Computed values

Task: estimate the one-shot HSE06 on r²SCAN+rVV10 orbitals and geometries result for a free-standing (010) film of 6 cation layers cut from polar orthorhombic (Pca21) Hf0.5Zr0.5O2 (polar axis c, Hf and Zr in alternate planes, 2×1 cell, bare) (remark: this method missed its lab check; the k-mesh can miss a band edge).
Answer: ionisation energy (from the bulk band edge, mean of both faces) 9.14 eV

Q: What does ωB97M-V/SMD//B3LYP-D4 with no outer waters give for the water-solvated [TiOCl2(H2O)3] complex (distorted octahedral, S = 0) (remark: a structure keeps a stray imaginary mode)?
A: The intrinsic atomic orbital charge on Ti is 1.22 e, the mean intrinsic atomic orbital charge per Cl ligand is -0.53 e, the mean intrinsic atomic orbital charge per water ligand is 0.15 e, the intrinsic atomic orbital charge on the oxo ligand is -0.61 e and the intrinsic atomic orbital charge on the most positive H is 0.446 e.

Q: What does DFT-r2SCAN give for a Zn atom (bonded to 5 O; 2.56 Å from the defect) at interstitial H (charge +1; as a hydroxyl; nearest metals Zn at 2.3 Å, Zn at 2.4 Å, Zn at 2.4 Å, Zn at 2.6 Å and Zn at 2.6 Å) in a-InZnO (In:Zn = 1:3) (remark: such values missed their lab check; a learned potential made the glass; the sign means little, as η is near 1)?
A: The quadrupole coupling C_Q of ⁶⁷Zn is 9.7 MHz and the field-gradient asymmetry η is 0.94.

Q: What does r²SCAN+rVV10 give for the reaction Pb* + F* + Al(CH3)3(g) → Pb(CH3)* + AlF(CH3)2(g) at a top Pb atom (originally bonded to 7 F) on β-PbF2(111) slab (A = 1.35 nm² per surface cell) (remark: not checked against measurements)?
A: The reaction energy of the ligand's uptake is 0.13 eV.

Q: What does DFT-r2SCAN give for interstitial P in B4C (Cm) (remark: this charge state isn't settled; may be far off, from a poor partition)?
A: The Bader charge of the P atom (defect charge +3) is 1.71 e, the Bader charge of the P atom (defect charge +2) is -0.23 e, the Bader charge of the P atom (defect charge 0) is -1.03 e, the Bader charge of the P atom (defect charge -1) is -1.07 e and the Bader charge of the P atom (defect charge -3) is -0.75 e.

Q: What does PBE0-D3(BJ) on r²SCAN+rVV10 geometries give for the reaction Si-O + HF → Si-F + H-O of one molecule with one Si-O bond in vitreous Al2SiO5 (at a typical Si–O–Si linkage of 170°, breaking bond 1.63 Å, target Si bonded to 4 O, leaving O to 2 Si) (remark: barely checked against measurements; a learned potential made the glass; other bonds change too; probably about 0.2 eV too low, to judge by coupled cluster on molecules; the search is unsure in glasses with a metal; the highest of 2 saddles)?
A: The transition-state energy (relative to the free gas and the empty glass) is 1.03 eV.

Task: estimate the transition-state theory with Eckart tunneling on PW6B95-D3(BJ)//ωB97X-D3(BJ) result for the gas-phase abstraction MoH2Cp2 + O → MoHCp2 + OH (remark: not checked against measurements; in ωB97M-V at 300 °C it's limited by collisions, so only an upper bound; overstated, as the saddle lies below the reactants; the pair may be trapped as a complex).
Answer: log10 of the rate constant in cm³ molecule⁻¹ s⁻¹ (100 °C, high-pressure limit) -9.2, log10 of the rate constant in cm³ molecule⁻¹ s⁻¹ (200 °C, high-pressure limit) -9.2, log10 of the rate constant in cm³ molecule⁻¹ s⁻¹ (300 °C, high-pressure limit) -9.2 and log10 of the rate constant in cm³ molecule⁻¹ s⁻¹ (400 °C, high-pressure limit) -9.1

Q: What does r²SCAN + T-matrix and Boltzmann transport give for Sn on the Hf site in monoclinic hafnium oxide (neutral, 1e20 defects/cm³, axes a < b < c) (remark: this method missed its lab check; the host's anharmonic force constants fit less well than usual)?
A: The lattice thermal conductivity at 300 K (along a) is 12.5 W/(m K), the lattice thermal conductivity at 300 K (along b) is 13.8 W/(m K) and the lattice thermal conductivity at 300 K (perpendicular to a and b) is 10.7 W/(m K).

Task: estimate the HSE06 on r²SCAN geometries result for an O atom (of a hydroxyl; neighbours Zn at 2.02 Å (which has 4 O), In at 2.13 Å (5 O), In at 2.38 Å (5 O); H at 0.970 Å; 0.97 Å from the defect) at interstitial H (charge +1; as a hydroxyl; nearest metals Zn at 2.5 Å, In at 2.5 Å, Zn at 2.7 Å, In at 2.8 Å and Ga at 3.5 Å) in amorphous In-Ga-Zn oxide (In:Ga:Zn = 3:1:2) (remark: such values missed their lab check; a learned potential made the glass; includes a lasting rearrangement of the glass).
Answer: quadrupole coupling C_Q of ¹⁷O -5.99 MHz and field-gradient asymmetry η 0.60

Q: What does DFT-r2SCAN give for Ge (Fd-3m) (under a constant hydrostatic tension of 2 GPa, in shear on (111) along [11-2], other stresses relaxed, stress and strain counted from the hydrostatic state)?
A: The true shear stress (at 1.4% shear strain) is 0.62 GPa, the true shear stress (at 3.5% shear strain) is 1.50 GPa, the true shear stress (at 7% shear strain) is 2.86 GPa, the true shear stress (at 10.5% shear strain) is 3.98 GPa, the true shear stress (at 14% shear strain) is 4.88 GPa and the true shear stress (at 17.5% shear strain) is 5.51 GPa.

Task: estimate the DFT-HSE06 result for a K interstitial in alpha-alumina (remark: a lower state may be missing; the carriers may be the host's own; a further charge may be stable; this method missed its lab check).
Answer: highest stable charge 1 e and lowest stable charge 0.00 e

Task: estimate the DD-r²SCAN result for C on the O site in tetragonal rutile tin dioxide (lowest-energy structure taken separately for each charge) (remark: not checked against measurements).
Answer: lowest principal value of the elastic dipole (positive if it expands the crystal) (charge +2, Fermi level at the valence band top) 0.7 eV, middle principal value of the elastic dipole (positive if it expands the crystal) (charge +2, Fermi level at the valence band top) 7.6 eV and highest principal value of the elastic dipole (positive if it expands the crystal) (charge +2, Fermi level at the valence band top) 21.2 eV

Task: estimate the ωB97M-V//ωB97X-D3(BJ) result for the gas-phase dissociation TiMe → Ti + CH3 (remark: not checked against measurements; a ground state's spin is unsure).
Answer: bond dissociation energy at 0 K 2.11 eV

Q: What does a mean-field microkinetic model on rev-vdW-DF2 (worse than guessing on published processes) give for thermal ALD of IrAl on Al/Ir-terminated IrAl(110) using IrF6, Al(CH3)3 and H2 in sequence (doses: 10 Pa for 2 s then 100 Pa for 10 s then 100 Pa for 10 s, with 5 s purges) (remark: this model missed its lab check; some by-products' volatility is assumed; saturation is unsure, as dense layers rebuild the surface; no growth of IrAl; that may be false, as this functional puts deposition too far uphill)?
A: The net Al growth per cycle (100 °C) is 0.00 atoms/nm² and the net Ir growth per cycle (100 °C) is 0.0075 atoms/nm².

Task: estimate the RPBE//rev-vdW-DF2 result for a (210)-oriented surface of titanium monosilicide (TiSi) (Pnma) (outer planes as cut: Si2/Ti2/Ti2/Si2 at depths of 0.0/0.1/0.6/0.8 Å, axes: 6.5 × 3.6 × 5.0 Å) (remark: not checked against measurements).
Answer: work function 4.28 eV

Q: What does ωB97M-V//ωB97X-D3(BJ) give for the product complex of the gas-phase protolysis Ir(C2H4)2Cp + HI → Ir(C2H4)2I + CpH (singlet state) (remark: not checked against measurements)?
A: The enthalpy at 298 K relative to the separated reactants is -42.9 kJ/mol.